DFT results

Q: What does HSE06 ΔSCF on r²SCAN+rVV10 geometries give for a surface Al atom (bonded to 5 O, and to F of the adsorbate; 5.5 Å below the adsorbate-free surface's top heavy atom) beside reacted HF (split into F (on Al) and H (on O)) on amorphous Al2O3 with a surface fluorine density of 7.2 nm⁻² (adsorbed at an areal density of 0.90/nm²) (remark: its lab check passed, but had no case like this; one small patch, and a learned potential made the glass; the surface is metastable, as it has a lower form; other products may be lower)?
A: The aluminum 2p3/2 core-electron binding energy shift (ΔCEBE) from the same level in the substrate is -0.01 eV.

Task: estimate the r²SCAN ΔSCF on r²SCAN+rVV10 geometries result for a surface Al atom (bonded to 4 N, and to Al of the adsorbate; 1.1 Å below the adsorbate-free surface's top heavy atom) beside reacted AlCl3 (split into AlCl2 (on Al and N) and Cl (on Al)) on clean (10-10) surface of AlN (adsorbed at an areal density of 1.08/nm²) (remark: its lab check passed, but had no case like this; other products may be lower).
Answer: aluminum 2p3/2 core-electron binding energy shift (ΔCEBE) from the same level in the substrate 0.29 eV, Al 2p3/2 CLS in the initial-state approximation, relative to the substrate peak 0.24 eV and final-state relaxation term in BE(Al 2p3/2) − BE(substrate Al 2p3/2) 0.05 eV

Q: What does r²SCAN ΔSCF on r²SCAN+rVV10 geometries give for a surface Al atom (bonded to 6 Ni and 4 Al, and to O of the adsorbate; level with the adsorbate-free surface's top heavy atom; one of 2 alike) beside reacted N2O (split into N2 (on Ni) and O (on Al and Ni)) on bare NiAl(110) (coverage 1.08 per nm²) (remark: its lab check passed, but had no case like this; other products may be lower)?
A: The aluminum 2p3/2 core-electron binding energy shift (ΔCEBE) from the same level in the substrate is 0.36 eV, the Al 2p3/2 CLS in the initial-state approximation, relative to the substrate peak is 0.39 eV and the final-state relaxation term in BE(Al 2p3/2) − BE(substrate Al 2p3/2) is -0.03 eV.

Task: estimate the PBEsol ΔSCF on r²SCAN+rVV10 geometries result for an Al atom (bonded to 2 C, and to O of the surface) of intact adsorbed AlMe3 on dried a-SiO2 with strained, exposed Si atoms and 1.4 free OH groups per nm² (adsorbed at an areal density of 0.69/nm²) (remark: not checked against measurements; one small patch, and a learned potential made the glass; the surface is metastable, as it has a lower form; partly dissociated, with a bond stretched by over 18%; at best metastable, as a reacted form is lower).
Answer: Al 2p3/2 binding energy shift relative to Al bonded to 3 C in gas-phase trimethylaluminum 0.77 eV

Task: estimate the RPBE ΔSCF on r²SCAN+rVV10 geometries result for a surface Al atom (bonded to 6 Ru and 2 Al, and to N and Si of the adsorbate; 0.2 Å above the adsorbate-free surface's top heavy atom) beside reacted SiH3(NMe2) (split into C2H7NSi (on Al and Ru) and 2 × H (on Ru)) on clean (110) surface of RuAl (adsorbed at an areal density of 1.00/nm²) (remark: its lab check passed, but had no case like this; other products may be lower).
Answer: aluminum 2p3/2 core-electron binding energy shift (ΔCEBE) from the same level in the substrate 0.62 eV